Simulation summary

1. BaHgAsF in P4/nmm, #129: SCAN calculated VBM–CBM gap 0.00 eV
2. ordered Ga0.4Al0.6P0.2As0.8 in Imm2, #44: WC enthalpy of formation -0.43 eV atom⁻¹
3. Cd3PbS2Te2 in R3m, #160: HSE06 enthalpy of formation -0.53 eV atom⁻¹
4. TiCrIrZn in F-43m, #216, -2% uniaxial strain along [001]: WC DOS within ~0.2 eV of EF 0.269 states/eV per atom, average electron speed at the Fermi level 2.188 10⁵ m/s, spin polarisation of the electronic states near the Fermi level -68.05 %, max. atomic spin moment ms 2.617 μB, magnetocrystalline anisotropy energy (MAE, easy axis positive) -0.076 meV/atom, volumetric magnetocrystalline anisotropy Kmc (positive for easy axis, negative for easy plane) -0.884 MJ/m³
5. ReMoS4, nanosheet: MACE-MPA-0 (machine-learned potential) enthalpy of formation -0.65 eV atom⁻¹
6. Zr2AuGa3 in R-3m, #166: WC DOS within ~0.2 eV of EF 0.522 states/eV per atom
7. Pd5AuBi4 in Immm, #71, +0.75% shear strain between [010] and [001]: PBEsol DOS within ~0.2 eV of EF 0.453 states/eV per atom, energy difference ΔE with respect to the unstrained lattice 0.065 meV/atom, shearing stress 0.130 GPa
8. Ca2Ge4Se3S3 in P2/m: PBEsol enthalpy of formation -0.82 eV atom⁻¹
9. ordered WMo2Al0.5Ga0.5 in P-1, #2, P-1 order: r2SCAN+SOC DOS within ~0.4 eV of EF 0.419 states/eV per atom
10. TiZr2N in Immm, #71: WC DOS within ~0.2 eV of EF 0.795 states/eV per atom, average electron speed at the Fermi level 2.826 10⁵ m/s
11. La3Mg4Sc in P4/mmm, #123: PBEsol DOS within ~0.2 eV of EF 1.041 states/eV per atom
12. cubic perovskite KYbF3 in Pm-3m, #221: r2SCAN+rVV10 mean atomic volume 16.0 A^3/atom
13. SO2Cl2 in Fdd2, #43, at 2 GPa: MACE-MPA-0+D3(BJ) (machine-learned potential) (remark: doubtful: it relaxed to a cell whose proportions differ from the given one's by over 8%) mean atomic volume 19.4 A^3/atom
14. Co2AgSn4 in R-3m, #166: PBEsol incompressibility 103 GPa
15. KLuO2 in P6_3/mmc, #194, at 20 GPa: PBEsol calculated minimum direct band gap 3.787 eV
16. MgSc2Co in P4/mmm, #123: revTPSS (remark: doubtful: the cell isn't fully relaxed) magnetic moment 0.19 μB/atom